Computed values

According to r²SCAN molecular dynamics, the recoil ejection of SiF(OH) from the surface of rearranged form of amorphous SiO2 with free OH, then modified (added HF: 0.7 per nm²) (kick along the outward normal to the group SiF(OH) as a whole, which has 2 Si-O bonds to the surface and whose Si lies 1.39 Å below the highest atom, 1.45 nm² cell at 0 K, one trajectory after a recoil of 18.65 eV, the departing fragment being the kicked atoms with any ligands that hung on them, less any that have broken away) (remark: a learned potential made the glass) has a local magnetic moment of the ejected fragment (atomic spheres) at 7.19 fs of 0.00 Bohr magnetons, a local magnetic moment of the ejected fragment (atomic spheres) at 15.5 fs of 0.00 Bohr magnetons, a local magnetic moment of the ejected fragment (atomic spheres) at 23.93 fs of 0.00 Bohr magnetons, a local magnetic moment of the ejected fragment (atomic spheres) at 36.54 fs of 0.00 Bohr magnetons, a local magnetic moment of the ejected fragment (atomic spheres) at 61.71 fs of 0.00 Bohr magnetons and a local magnetic moment of the ejected fragment (atomic spheres) at 103.71 fs of 0.00 Bohr magnetons. According to r²SCAN molecular dynamics, the recoil ejection of HfF from the surface of reconstructed F-terminated a-HfO2 surface (17.19 eV kick of the HfF group as a whole away from the surface along its normal, attached through 2 Hf-O and 3 Hf-F bonds, Hf 1.90 Å below the topmost atom, 1.19 nm² cell at 0 K, one trajectory, fragment = kicked atoms with any co-departing ligands, minus dropped ones) (remark: a learned potential made the glass) has a local magnetic moment of the ejected fragment (atomic spheres) at 14.19 fs of 0.00 Bohr magnetons, a local magnetic moment of the ejected fragment (atomic spheres) at 26.34 fs of 0.00 Bohr magnetons, a local magnetic moment of the ejected fragment (atomic spheres) at 42.59 fs of 0.00 Bohr magnetons, a local magnetic moment of the ejected fragment (atomic spheres) at 65.9 fs of 0.00 Bohr magnetons, a local magnetic moment of the ejected fragment (atomic spheres) at 94.03 fs of 0.00 Bohr magnetons and a local magnetic moment of the ejected fragment (atomic spheres) at 129.9 fs of 0.00 Bohr magnetons.